{"formula": "HfO2(-111) (monoclinic, fluorinated surface, 18.3 F/nm²)", "case": "ligand transfer F* + GeCl4 → Cl* + GeFCl3, which hands Cl to a top Hf atom (originally bonded to 5 F and 3 O), surface area of 1.31 nm² per cell", "xc": "HSE06-D3(BJ)//r²SCAN+rVV10", "remark": "r2SCAN+rVV10 missed its lab check on barriers; other bonds change too; the product has a lower form; the starting site has a lower form; the surface is metastable, as it has a lower form", "effective barrier including desorption, defined as the largest rise from any state to a later state [eV]": 1.87}
{"formula": "bare Au(111) surface", "case": "ordered monolayer of the thiol C12H26S (R-SH → RS* + ½ H2, R = dodecyl), packing density 5.49 molecules/nm², 2 per supercell", "xc": "rev-vdW-DF2", "remark": "without the metal adatoms that real thiolates bind; without the herringbone reconstruction", "number of gauche defects in the chains [per cell]": 0, "mean number of adsorbate–substrate bonds [per molecule]": 1.5, "mean bond length between adsorbate S and surface Au [Å]": 2.45}
{"formula": "gas-phase dissociative ionization e⁻ + MoO(NMe2) → MoO + NMe2⁺ + 2 e⁻", "xc": "ωB97M-V//ωB97X-D3(BJ)", "remark": "not checked against measurements; a ground state's spin is unsure; the ion is taken intact, though it has a lower isomer", "thermodynamic threshold (T = 0 K) [eV]": 12.38}
{"formula": "aqueous cleavage of the Si-N bond of Si(OH)3-NH2 (a cluster model of silicon nitride) by water (helped by NH4⁺)", "case": "plus 3 explicit H2O, etchant conc. 1 M, proceeding associatively", "xc": "PBE0-D3(BJ)/SMD//B3LYP-D4", "remark": "this method missed its lab check; ωB97M-V's Si-N barriers are far below those from measured etch rates", "Gibbs free energy barrier at 25 °C (largest rise from the reactants or any preceding minimum) [kJ/mol]": 32.0, "log10(k_Eyring/s⁻¹) per bond at 25 °C with 1 mol/L etchant": 7.2}
{"formula": "HN(CH3)2 ligand detachment from Ti(HN(CH3)2)(NH2)* to give Ti(NH2)* and HN(CH3)2* on the N/Ti termination of TiN(100)", "xc": "r²SCAN+rVV10//rev-vdW-DF2", "remark": "the same calculation in rev-vdW-DF2 missed its lab check", "activation energy from the adsorbed reactant [eV]": 0.98}
{"formula": "a-InGaZnO (In:Ga:Zn = 2:3:1)", "case": "O vacancy (charge +1; the missing O was bonded to 2 Ga and 1 Zn; nearest metals Ga at 1.8 Å, Zn at 2.1 Å, Ga at 2.2 Å, Zn at 2.8 Å and Ga at 3.2 Å)", "xc": "LAK on r²SCAN geometries", "remark": "not checked against measurements; a learned potential made the glass; it may ionize in a larger cell; this form is never the stable one in HSE06", "standard deviation σ of the entire In, Ga and H hyperfine pattern in ESR [mT]": 114.9, "overall ESR hyperfine broadening from In, Ga and H nuclei (standard deviation σ, single dominant nucleus excluded) [mT]": 19.2, "unpaired-spin participation ratio relative to the cell size (about 170 atoms)": 0.033}
{"formula": "gaseous W(PF3)2", "case": "name: bis(trifluorophosphine)tungsten", "xc": "ωB97M-V//ωB97X-D3(BJ)", "remark": "not checked against measurements; a ground state's spin is unsure", "adiabatic ionization potential [eV]": 7.01}
{"formula": "ZrO2 (polar orthorhombic, No. 29) doped with Al and W on 6.25% and 3.12% of the cation sites respectively", "case": "fully relaxed Zr29Al2WO64 supercell, one special quasi-random structure", "xc": "HSE06", "⟨ε^S⟩, static relative permittivity": 28.7, "static dielectric constant along the long a axis at fixed strain": 20.3, "static dielectric constant along b at fixed strain": 30.4, "static k value along the polar c axis at fixed strain": 35.2}
{"formula": "gaseous [TaCl5]2", "case": "name: tantalum pentachloride dimer", "xc": "binary-encounter-Bethe (BEB) theory on Hartree-Fock orbitals with an ωB97M-V threshold", "remark": "not checked against measurements; Hartree-Fock's electronic state may differ from DFT's", "total ionization cross section at an incident electron energy of 12 eV [Å²]": 0.321, "total ionization cross section at an incident electron energy of 15 eV [Å²]": 2.94, "total ionization cross section at an incident electron energy of 20 eV [Å²]": 11.6, "total ionization cross section at an incident electron energy of 30 eV [Å²]": 23.7, "total ionization cross section at an incident electron energy of 50 eV [Å²]": 33.6, "total ionization cross section at an incident electron energy of 70 eV [Å²]": 35.7}
{"formula": "an interstitial O2 molecule in amorphous In-Ga-Zn oxide (In:Ga:Zn = 2:1:3)", "case": "at a site beside a void where it rests at charge 0 as a triplet O2 molecule, with O bonded to Zn at 2.15 Å, and O bonded to no metal, Fermi level at the conduction band minimum, against O2 gas", "xc": "HSE06", "remark": "a learned potential made the glass; not checked against measurements, and a related check on crystals missed; without dispersion; one site in one model", "energy of formation for charge state 0 [eV]": 1.50, "energy of formation for charge state -1 [eV]": 0.80, "energy of formation for charge state -2 [eV]": 0.82}
{"formula": "noncentrosymmetric orthorhombic Pca2₁ polymorph of ZrO2", "case": "(001) orientation, -3% biaxial strain, uniform P reversal, +P → tetragonal → -P", "xc": "LDA", "remark": "not checked against measurements", "energy barrier to polarisation reversal, ΔEb [meV per formula unit]": 39.1, "Ps along c (ΔP/2) [μC/cm2]": 64.9}
{"formula": "aqueous conversion of [Cu(C3H4N2)(OH)(H2O)3]⁺ (square pyramidal, doublet, ligand bound by 1 ring N, protonated at ring N) to [Cu(C3H4N2)(OH)(H2O)2]⁺ (square planar, doublet, ligand bound by 1 ring N, protonated at ring N)", "case": "balanced by liquid water; ligand, in any protonation state: imidazole", "xc": "r²SCAN-D4/SMD//B3LYP-D4 with no outer waters", "remark": "not checked against measurements", "ΔG°(25 °C) [kJ/mol]": 2.4}
{"formula": "adsorbed HCl on amorphous InGaZnO4 at an OH coverage of 6.9 groups per nm²", "case": "coverage 0.86 per nm², reacted: split into Cl (on In) and H (on O), 1 Cl-H bond opened", "xc": "r²SCAN+rVV10", "remark": "not checked against measurements; one small patch, and a learned potential made the glass; the surface is metastable, as it has a lower form; other products may be lower", "reaction energy for chemisorption from the gas, with reaction at the surface (negative = exothermic) [eV]": -1.65}
{"formula": "aqueous cleavage of the Ti-N bond of Ti(OOH)(OH)2-NHTi(OH)3 (a cluster model of titanium nitride in peroxide) by HO2⁻ (keeping its O-O bond)", "case": "pathway with the entering group first bound to the metal, at 1 M etchant with 3 more explicit waters", "xc": "ωB97M-V/C-PCM//B3LYP-D4", "remark": "this method missed its lab check; the metal has fewer neighbors than in many solids, so may react far more easily than its film; the metal may hold too few waters; ωB97M-V's barriers on metals are below measured ones; forms with a further bridge, which can be much lower, were left out", "Gibbs free energy barrier at 25 °C (largest rise from the reactants or any preceding minimum) [kJ/mol]": 34.5, "log10(k_Eyring/s⁻¹) per bond at 25 °C with 1 mol/L etchant": 6.7}
{"formula": "wurtzite AlN", "sg": "P63mc", "case": "interstitial Na, charge +1, no free-carrier scattering, 1e20 defects/cm³", "xc": "HSE06 (partly with r²SCAN force constants) + T-matrix and Boltzmann transport", "remark": "the same calculation in r2SCAN missed its lab check on dopants that give free carriers; the defect's scattering is probably a little low", "avg. phonon-defect scattering rate (ΔIFC only, f = 2 THz) [ns⁻¹]": 0.15, "avg. phonon-defect scattering rate (ΔIFC only, f = 3 THz) [ns⁻¹]": 0.76, "avg. phonon-defect scattering rate (ΔIFC only, f = 4 THz) [ns⁻¹]": 2.4, "avg. phonon-defect scattering rate (ΔIFC only, f = 6 THz) [ns⁻¹]": 21, "avg. phonon-defect scattering rate (ΔIFC only, f = 8 THz) [ns⁻¹]": 94, "avg. phonon-defect scattering rate (ΔIFC only, f = 12 THz) [ns⁻¹]": 130}
{"formula": "bond-breaking step that turns adsorbed AlHI into adsorbed AlH plus iodine adatom on Al/Rh-terminated RhAl(110)", "xc": "r²SCAN+rVV10//rev-vdW-DF2", "remark": "this method puts whole depositions too far uphill; a bond is so stretched that an adsorbate may be little more than its pieces", "reaction energy at infinite separation of the adsorbed species [eV]": -0.05}
{"formula": "a-InGaZnO (In:Ga:Zn = 1:3:2)", "case": "O atom (neighbours Ga at 1.86 Å (which has 4 O), Zn at 1.97 Å (4 O), In at 2.14 Å (5 O); 2.59 Å from the defect) at an O vacancy holding two H (charge 0; as two H on metals; the missing O was bonded to 1 In, 1 Ga and 2 Zn; nearest metals Zn at 1.7 Å, Ga at 1.9 Å, Zn at 2.3 Å, In at 2.4 Å and Zn at 3.5 Å)", "xc": "r2SCAN", "remark": "not checked against measurements; a learned potential made the glass; with the core hole its sign may differ", "O 1s binding energy shift in the initial-state approximation, relative to the O mean in the pristine film [eV]": -0.03, "initial-state O 1s core-level binding energy shift relative to the same atom in the defect-free structure [eV]": 0.42}
{"formula": "Ru(0001), with a full layer of H in fcc hollows", "case": "Si atom (in C6H19N2Si, which has no bond to the surface; bonded to 2 N and 2 C) of reacted SiMe2(NMe2)2 (turned into C6H19N2Si (with H from the slab, with no bond to the surface)), coverage 0.99 per nm²", "xc": "RPBE ΔSCF on r²SCAN+rVV10 geometries", "remark": "not checked against measurements; other products may be lower; the hole is probably overscreened in this small cell; a charge-transfer final state, so the main line may lie higher", "core-level Si 2p3/2 binding-energy shift (relative to Si bonded to 2 N and 2 C in gaseous SiMe2(NMe2)2, after adding the adsorbate-free surface's work function) [eV]": 1.90}
{"formula": "isolated Mo adatom on V(110)", "xc": "transition-state theory on r²SCAN+rVV10 with PBEsol's prefactor", "remark": "this method missed its lab check on barriers; the slab's magnetism may be an artefact", "site-to-site jump frequency per path along the easiest direction at 25 °C [s⁻¹]": 1.1e+07, "site-to-site jump frequency per path along the easiest direction at 100 °C [s⁻¹]": 1.2e+08, "site-to-site jump frequency per path along the easiest direction at 250 °C [s⁻¹]": 1.9e+09, "site-to-site jump frequency per path along the easiest direction at 400 °C [s⁻¹]": 8.9e+09}
{"formula": "SiHCl3_ads → SiCl3_ads + H_ads on silicon-terminated TiSi2(111) with the C54 structure", "xc": "r²SCAN+rVV10//rev-vdW-DF2", "remark": "the same calculation in rev-vdW-DF2 missed its lab check; an earlier saddle may be higher; only an estimate, as no saddle converged; the top lies below the separated reactants or products", "ETS relative to the gas-phase reactant [eV]": -0.39}
{"formula": "a-InGaZnO (In:Ga:Zn = 1:4:1)", "case": "Ga atom (neighbours O at 1.86, 1.88, 1.88, 2.10 and 2.12 Å; nearest metal Ga at 2.88 Å; 5.93 Å from the defect) at an O vacancy holding one H (charge 0; as H on metal; the missing O was bonded to 2 Ga; nearest metals Ga at 1.8 Å, Ga at 2.5 Å, Zn at 2.7 Å, Ga at 2.8 Å and Zn at 3.0 Å)", "xc": "HSE06 on r²SCAN geometries", "remark": "not checked against measurements; a learned potential made the glass; this method's Ga and In couplings were 30 to 70% too small in two measured radicals; the isotropic part lacks core polarization; this form is never the stable one in HSE06", "⁶⁹Ga isotropic HFC constant [MHz]": 63.1, "smallest-magnitude principal value of the ⁶⁹Ga hyperfine tensor [MHz]": 60.5, "principal value of A(⁶⁹Ga) with the second-largest magnitude [MHz]": 60.8, "largest-magnitude ⁶⁹Ga A-tensor principal component [MHz]": 68.1}
{"formula": "CH3CH2OH(a) → CH3CHOH(a) + H(a) on the Co(0001) facet", "xc": "harmonic transition-state theory on r²SCAN+rVV10//rev-vdW-DF2", "remark": "the same calculation in rev-vdW-DF2 missed its lab check on barriers", "log10 of the forward rate constant in s⁻¹ at 200 °C": 4.0, "log10 of the forward rate constant in s⁻¹ at 300 °C": 5.4, "log10 of the forward rate constant in s⁻¹ at 400 °C": 6.4, "lg(k_rev/s⁻¹) at 300 °C, site-normalised, unit coverages": 5.8, "log10 of the fraction of gas-phase collisions with the surface that lead to reaction at 300 °C": -4.3}
{"formula": "sapphire (alumina)", "case": "Ir in an interstitial position, total magnetic moment 0 μB for q = +3 and 1 μB for q = +2, metastable configuration at q = +2", "xc": "DD-r²SCAN + one-dimensional multiphonon theory with HSE06 coupling", "remark": "the same atoms are lower as another defect; from an extrapolated curve; other routes probably dominate; such values missed their lab check badly, and real capture can be far faster", "σn(T = 300 K) for direct multiphonon capture of an electron at a defect of charge +3 [cm²]": 5.6e-20}
{"formula": "gaseous Si(OH)(OtBu)2", "case": "name: bis(tert-butoxo)(hydroxo)silicon", "xc": "binary-encounter-Bethe (BEB) theory on Hartree-Fock orbitals with an ωB97M-V threshold", "remark": "not checked against measurements", "total ionization cross section at an incident electron energy of 8 eV [Å²]": 0.125, "total ionization cross section at an incident electron energy of 10 eV [Å²]": 0.416, "total ionization cross section at an incident electron energy of 12 eV [Å²]": 0.681, "total ionization cross section at an incident electron energy of 15 eV [Å²]": 2.27, "total ionization cross section at an incident electron energy of 20 eV [Å²]": 7.86, "total ionization cross section at an incident electron energy of 30 eV [Å²]": 17.0}